First-principles data

[r2SCAN+U] LiNbO3-type FeInO₃, (011̄2) facet: surface energy = 1.32 J/m²
[HSE06, on the structure from r2SCAN] GdAgTi₂O₆ [#36]: electronic permittivity = 5.26
[DFT (r2SCAN)] Be₂Ge₃O₈ [#31]: volume = 8.6 Å³ per atom
[DFT (r2SCAN)] Sc₄Co₂Cd₂In₃ [#10], (100) facet: work function = 4.36 eV
[DFT (r2SCAN)] CuAl₄ [#139]: width of the hyperbolic range of photon energy = 0.00 eV, chroma C* = 3, lightness L* = 92, redness a* = -1, yellowness b* = -3, least plasma energy over polarisations = 8.25 eV
[DFT (r2SCAN)] mercury(II) metavanadate (HgV₂O₆) [#12]: largest Brillouin figure n⁷p²/ρv = 2841.5 10⁻⁹ m² s/kg
[isotropic Eliashberg theory in r2SCAN] LiB₂C₂ [#164]: superconducting temperature by isotropic Eliashberg theory = 45.3 K
[DFT (r2SCAN)] Mg₂IrTcO₆ [#1]: density = 6.86 g/cm³, energy above competing phases = 67 meV/atom, cohesive energy = 5.30 eV/atom
[DFT (r2SCAN)] BaSiO3 [P212121]: shear modulus = 31 GPa, Young's modulus = 80 GPa
[Meep, on r2SCAN+rVV10] Hg₂Ta₃Se₆ [#156], gap: HSE06: mask's difference in best focus between two pitches = 6.0 nm, contrast of the mask's dense lines = 95.6 %
[DFT (r2SCAN)] TiTaO₄ [#31], (021) facet: surface energy = 1.05 J/m²
[r2SCAN+rVV10] Ba₅Sb₃ [#193] (remark: the magnetic order is undecided): largest atomic moment = 0.06 μB, magnetisation = 0.03 T
[hybrid DFT (HSE06)] Li₆BP(PO₄)₂ [#44]: calculated band gap = 1.25 eV
[DFT (r2SCAN)] TiTaRe₂ [#166]: formation energy = -0.50 eV per atom
[hybrid DFT (HSE06)] MgTa₂N₄ [#63]: formation energy = -1.06 eV per atom
[hybrid DFT (HSE06)] LaCo₄Sn₃Sb₉ [#1]: calculated least direct gap = 0.43 eV
[DFT (r2SCAN)] Ba₅Nb₂O₉ [#139]: shear modulus = 59 GPa, Young's modulus = 151 GPa
[DFT (PBEsol)] Ta₅VRe₄ [#123], (105) facet: surface energy = 3.23 J/m²
[optB86b-vdW] beta-sulfur trioxide: formation energy = -1.10 eV per atom; vs expt.: formation enthalpy = -454.51 kJ/mol (beta)
[r2SCANh] LaHfTaO6 [P312]: calculated band gap = 5.75 eV
[DFT (r2SCAN)] Heusler Ru₂FeSi: density = 9.38 g/cm³, energy above competing phases = -75 meV/atom, cohesive energy = 5.94 eV/atom, states at Fermi level = 0.51 per eV per atom
[DFT (r2SCAN)] stishovite (silica) [#136], temperature: 600: lattice thermal conductivity in its best direction at 600 K by the Boltzmann equation in r2SCAN = 50.95 W/(m K), mean lattice thermal conductivity with one isotope of each element at 600 K by the Boltzmann equation in r2SCAN = 35.12 W/(m K), share of the heat-carrying phonons' scattering that is by four-phonon collisions at 600 K by the Boltzmann equation in r2SCAN = 6.0 %, free path beyond which half of the heat is carried at 600 K by the Boltzmann equation in r2SCAN = 13.9 nm, lattice thermal conductivity along a at 600 K by the Boltzmann equation in r2SCAN = 26.72 W/(m K), lattice thermal conductivity along b at 600 K by the Boltzmann equation in r2SCAN = 26.72 W/(m K)
[r2SCAN+rVV10] half-Heusler TaCoSn [#216], (110) facet, spin-unpolarized: surface energy = 2.71 J/m²
[DFT (r2SCAN)] Li₃MgHf₈Zr₄N₁₆ [#139]: formation energy = -1.79 eV per atom